Simulation summary

An O atom (bonded to 4 In; 3.60 Å from the defect) at interstitial H (charge +1; as a hydroxyl; nearest metals Zn at 2.4 Å, In at 2.6 Å, Ga at 2.6 Å, In at 2.8 Å and In at 2.9 Å) in melt-quenched amorphous InGaZnO4 (quench rate 270 K/ps) was studied in DFT-r2SCAN (remark: not checked against measurements; a learned potential made the glass; without the cell's charged background, about 0.2 eV higher per unit of positive charge; with the core hole its sign may differ), where its initial-state O 1s core-level binding energy shift relative to the O average in the defect-free film equals -0.40 eV and its change in the atom's initial-state O 1s binding energy on introducing the defect equals 0.18 eV.